crystal, system, theory, remark, ⁷¹Ga quadrupolar coupling constant C_Q [MHz]
amorphous In-Ga-Zn-O (In:Ga:Zn = 1:1:2), "Ga atom (bonded to 4 O; 2.91 Å from the defect) at an O vacancy holding two H (charge 0; as two H on metals; the missing O was bonded to 3 In and 1 Zn; nearest metals In at 2.1 Å, Zn at 2.3 Å, In at 2.5 Å, In at 2.6 Å and Zn at 3.4 Å)", HSE06 on r²SCAN geometries, such values missed their lab check; a learned potential made the glass; includes a lasting rearrangement of the glass, 15.7
low-density amorphous InGaZnO4 (4.75 g/cm³), "Ga atom (bonded to 4 O at 1.83 to 1.85 Å), defect-free, melt-quenched sample 2", LAK on r²SCAN geometries, such values missed their lab check; a learned potential made the glass, -11.2